{"compound": "amorphous Al28.6Hf9.5O61.9", "method": "r2SCAN+rVV10", "remark": "a learned potential made the glass", "mean Born effective charge of aluminum [e]": 2.86, "mean Born effective charge of hafnium [e]": 4.61, "mean Born effective charge of oxygen [e]": -2.02}
{"compound": "amorphous Si–Al–Zr–O–N (32.1 at.% Si, 4.9 at.% Al, 3.7 at.% Zr, 20.2 at.% O and 39.2 at.% N)", "method": "r2SCAN+rVV10", "remark": "a learned potential made the glass", "mean Born effective charge of aluminum [e]": 2.79, "mean Born effective charge of nitrogen [e]": -2.41, "mean Born effective charge of oxygen [e]": -2.06, "mean Born effective charge of silicon [e]": 3.29, "mean Born effective charge of zirconium [e]": 4.39}